[r²SCAN] Li2AgMnCl6 in P1, neutral antisite manganese on the lithium sublattice (site 2 of 2), 30-atom supercell: net magnetic moment of the simulation cell (spin only) = 18 Bohr magnetons, largest on-site spin moment = 4.524 Bohr magnetons
[LDA] Y2CN2O2 in P-3m1, selenium on the nitrogen site, sublattice concentration 1/18: net magnetic moment of the simulation cell (spin only) = 1 Bohr magnetons, largest on-site spin moment = 0.229 Bohr magnetons
[PBEsol+SOC] MnSb2S4 in P-1, phosphorus on the sulfur site (site 4 of 4), sublattice concentration 1/16 (remark: not the ground state): net magnetic moment of the simulation cell (spin only) = 18.99 Bohr magnetons, largest on-site spin moment = 4.215 Bohr magnetons, largest magnitude of the atomic orbital moment μ_L = 0.006 Bohr magnetons
[LDA] vanadium(V) oxide in P21/c, nitrogen on the oxygen site (site 3 of 3), 10% N-doped: net magnetic moment of the simulation cell (spin only) = 1 Bohr magnetons, largest on-site spin moment = 0.467 Bohr magnetons
[r²SCAN] K2AuMnBr6 in P-1, Pb substituting for K, 1 in 6: net magnetic moment of the simulation cell (spin only) = 13 Bohr magnetons, largest on-site spin moment = 4.371 Bohr magnetons
[DSH] Hf2PtS6 in P-3m1, neutral hafnium-site vacancy, 36-atom supercell (remark: doubtful): net magnetic moment of the simulation cell (spin only) = 0.500 Bohr magnetons, largest on-site spin moment = 0.343 Bohr magnetons
[r²SCAN] zinc telluride in P6422, tin on the tellurium site, sublattice concentration 1/12 (remark: doubtful): net magnetic moment of the simulation cell (spin only) = 0.222 Bohr magnetons, largest on-site spin moment = 0.046 Bohr magnetons
[r²SCAN] RbFeO6I in P312, neutral O interstitial, 27-atom cell: net magnetic moment of the simulation cell (spin only) = 8 Bohr magnetons, largest on-site spin moment = 1.804 Bohr magnetons
[r2SCAN+D3(BJ)] CaB2N4H16 in C2/m, cadmium on the boron site, sublattice concentration 1/6: net magnetic moment of the simulation cell (spin only) = 1 Bohr magnetons, largest on-site spin moment = 0.296 Bohr magnetons
[r2SCAN+rVV10] barium indate in C2/m, magnesium on the indium site, sublattice concentration 1/8: net magnetic moment of the simulation cell (spin only) = 1 Bohr magnetons, largest on-site spin moment = 0.730 Bohr magnetons
[r²SCAN] K2GeCl6 in I4/m, neutral hydrogen in an interstitial position, 36-atom supercell: net magnetic moment of the simulation cell (spin only) = 1.001 Bohr magnetons, largest on-site spin moment = 0.277 Bohr magnetons
[r²SCAN] In6NP5 in Pmm2, neutral nitrogen interstitial, 24-atom supercell: net magnetic moment of the simulation cell (spin only) = 1.036 Bohr magnetons, largest on-site spin moment = 0.237 Bohr magnetons
[BEEF-vdW] CoNiZnGe in F-43m, neutral zinc-site vacancy, 32-atom supercell (remark: doubtful): net magnetic moment of the simulation cell (spin only) = 7.334 Bohr magnetons
[r2SCAN+D3(BJ)] Al2B4N5As in R3, zinc on the aluminum site (site 2 of 2), sublattice concentration 1/8: net magnetic moment of the simulation cell (spin only) = 1 Bohr magnetons, largest on-site spin moment = 0.137 Bohr magnetons
[r²SCAN] tetragonal SrTiO3 in I4/mcm, Na substituting for Sr, 1 in 8 (remark: doubtful: the moment doesn't fit the electron count, so bands are partly filled on this k-mesh): net magnetic moment of the simulation cell (spin only) = 0.593 Bohr magnetons, largest on-site spin moment = 0.037 Bohr magnetons
[AM05] α-lithium oxide, rhenium on the lithium site, 2.5% Re-doped: net magnetic moment of the simulation cell (spin only) = 1.999 Bohr magnetons, largest on-site spin moment = 1.556 Bohr magnetons
[r2SCAN+D3(BJ)] Cd3Zn5Se8 in Pmm2, neutral Zn vacancy (site 5 of 5), 32-atom cell (remark: doubtful: the moment doesn't fit the electron count, so bands are partly filled on this k-mesh): net magnetic moment of the simulation cell (spin only) = 1.037 Bohr magnetons, largest on-site spin moment = 0.215 Bohr magnetons
[LDA] CaH2F4 in Fddd, neutral F vacancy, 28-atom cell: net magnetic moment of the simulation cell (spin only) = 1 Bohr magnetons, largest on-site spin moment = 0.481 Bohr magnetons
[PBEsol+D3] BaZn2B2O6 in P-1, aluminum on the zinc site, sublattice concentration 1/6: net magnetic moment of the simulation cell (spin only) = 1 Bohr magnetons, largest on-site spin moment = 0.369 Bohr magnetons
[LDA] ordered Mg0.5Zn0.5O in Pmc21, nitrogen on the oxygen site (next to 3 Mg and 1 Zn), sublattice concentration 1/16: net magnetic moment of the simulation cell (spin only) = 1 Bohr magnetons, largest on-site spin moment = 0.606 Bohr magnetons
[MS-B86bl] wurtsalt ZnZrN2, silicon on the nitrogen site (6-fold site), sublattice concentration 1/18: net magnetic moment of the simulation cell (spin only) = 0.999 Bohr magnetons, largest on-site spin moment = 0.205 Bohr magnetons
[WC] Ba4SeTe3 in Pmmm, neutral Ba vacancy (site 1 of 3), 32-atom cell (remark: doubtful: the moment doesn't fit the electron count, so bands are partly filled on this k-mesh): net magnetic moment of the simulation cell (spin only) = 0.945 Bohr magnetons, largest on-site spin moment = 0.263 Bohr magnetons
[AM05] nickel dioxide, chlorine on the oxygen site in a sheet, sublattice concentration 1/24: net magnetic moment of the simulation cell (spin only) = 1 Bohr magnetons, largest on-site spin moment = 0.174 Bohr magnetons
[TASK] In2B5N7 in Cm, Cd substituting for In (site 2 of 2), 16.7% Cd (remark: doubtful): net magnetic moment of the simulation cell (spin only) = 0.333 Bohr magnetons, largest on-site spin moment = 0.049 Bohr magnetons